First-principles data

r²SCAN run on Ba2PdGa3Ge4 [P-4m2] finished: mean Bader charge on barium atoms = 1.25 e, mean Bader charge on palladium atoms = -0.61 e, mean Bader charge on gallium atoms = 0.03 e, mean Bader charge on germanium atoms = -0.50 e
r²SCAN run on Y4Rh3Pd [P4/mmm] finished: mean Bader charge on yttrium atoms = 1.62 e, mean Bader charge on rhodium atoms = -1.67 e, mean Bader charge on palladium atoms = -1.46 e
r²SCAN run on Mg5In4Ga [P4/mmm] finished: mean Bader charge on magnesium atoms = 1.45 e, mean Bader charge on indium atoms = -1.38 e, mean Bader charge on gallium atoms = -1.72 e
r²SCAN run on CsCu4S3 [P4/mmm] finished: mean Bader charge on cesium atoms = 0.80 e, mean Bader charge on copper atoms = 0.52 e, mean Bader charge on sulfur atoms = -0.96 e
r2SCAN+rVV10 run on PtRh3Se8 [C2/m] finished: mean Bader charge on platinum atoms = 0.14 e, mean Bader charge on rhodium atoms = 0.31 e, mean Bader charge on selenium atoms = -0.13 e
r2SCAN+rVV10 run on Rb4HgS3 [Cc] finished: mean Bader charge on rubidium atoms = 0.79 e, mean Bader charge on mercury atoms = 0.37 e, mean Bader charge on sulfur atoms = -1.18 e
r2SCAN+U run on Sr2Co(BO3)2 [C2/m] finished: mean Bader charge on strontium atoms = 1.64 e, mean Bader charge on cobalt atoms = 1.44 e, mean Bader charge on boron atoms = 2.39 e, mean Bader charge on oxygen atoms = -1.58 e
r²SCAN run on CoPd2 [I4/mmm] finished: mean Bader charge on cobalt atoms = 0.49 e, mean Bader charge on palladium atoms = -0.24 e
r²SCAN run on Sc3NbN4 [Cmmm] finished: mean Bader charge on scandium atoms = 1.81 e, mean Bader charge on niobium atoms = 2.03 e, mean Bader charge on nitrogen atoms = -1.87 e
r²SCAN run on CaPd2Cu3 [P6/mmm] finished: mean Bader charge on calcium atoms = 1.42 e, mean Bader charge on palladium atoms = -0.61 e, mean Bader charge on copper atoms = -0.07 e
r2SCAN+U run on Cs2NaNpF6 [Fm-3m] finished: mean Bader charge on cesium atoms = 0.91 e, mean Bader charge on sodium atoms = 0.91 e, mean Bader charge on neptunium atoms = 2.28 e, mean Bader charge on fluorine atoms = -0.84 e
r2SCAN+U+rVV10 run on Li2Co(CO3)2·4H2O [C2/c] finished: mean Bader charge on lithium atoms = 0.91 e, mean Bader charge on cobalt atoms = 1.43 e, mean Bader charge on hydrogen atoms = 0.63 e, mean Bader charge on carbon atoms = 2.36 e, mean Bader charge on oxygen atoms = -1.30 e